Calculated properties

Crystal, Symmetry, Case, Theory, Remark, Result
S4 Te2 Zr3, #156, -1% equibiaxial strain in (0001), r2SCAN+D3(BJ), -, DOS near EF (about ±0.2 eV) 0.228 states/eV per atom; E_strain 2.126 meV per atom; average in-plane stress (σxx + σyy)/2 (tensile > 0) -1.415 GPa
Ga7 N3 P2 Sb2, #160, -, HISS, -, theoretical energy gap 0.00 eV
Al1 F2 O6 Sc1 Se2, #6, -, PBEsol, -, V/N 13.0 A^3/atom
Ag5 Si1, #189, -, PET-OMat-S (machine-learned potential), -, formation energy 0.11 eV per atom
ordered Mg0.25Zn0.75S0.625Se0.375, #156, at the lattice parameters of Cd2Zn6S5Se3, HSE06, -, theoretical Eg (direct) 2.680 eV
Rh3CuAl4, P4/mmm, -, r2SCAN, -, V/N 13.1 A^3/atom
As1 C1 Ti2, #160, -, r2SCAN, -, formation energy -0.99 eV per atom
Au5 Pt1, #65, -3.6% equibiaxial strain in (100), HISS, without LO-TO splitting, top zone-centre optical mode 170 1/cm
Ba1 Ge3 Pd1, #107, "-3% [110] uniaxial strain, lateral dimensions fixed", r2SCAN, -, min. optical phonon freq. at Γ (imag. as negative) 99.95 1/cm
alpha-Ti, P63/mmc, "+1% uniaxial strain along [11-20], other dimensions held", MACE-MPA-0 (machine-learned potential), -, min. optical phonon freq. at Γ (imag. as negative) 108.7 1/cm
ordered Mg0.25Cd0.5Zn0.25Te, #38, -, r2SCAN, -, min. optical phonon freq. at Γ (imag. as negative) 30.90 1/cm; Tr(κL)/3 at room temperature 5.211 W m⁻¹ K⁻¹; average κL at room temperature (isotopically pure) 5.319 W m⁻¹ K⁻¹
MgHfAu2Si2, P-6m2, -, r2SCAN+D3(BJ)-ATM, -, formation energy -0.51 eV per atom